Simulation summary

gas-phase oxidative addition RhCp(CO) + CH4 → RhH(CH3)Cp(CO) by transition-state theory with Eckart tunneling on CCSD(T)//ωB97X-D3(BJ) (remark: the same calculation in ωB97M-V missed its lab check on rates; overstated, as the saddle lies below the reactants; may be far slower at low pressure; its basis overbinds saddles with such heavy atoms, so the barrier is probably too low) => log10 of the bimolecular rate constant in cm³/(molecule·s) at 100 °C (high-pressure limit) -9.3, log10 of the bimolecular rate constant in cm³/(molecule·s) at 200 °C (high-pressure limit) -9.5, log10 of the bimolecular rate constant in cm³/(molecule·s) at 300 °C (high-pressure limit) -9.9, log10 of the bimolecular rate constant in cm³/(molecule·s) at 400 °C (high-pressure limit) -10.3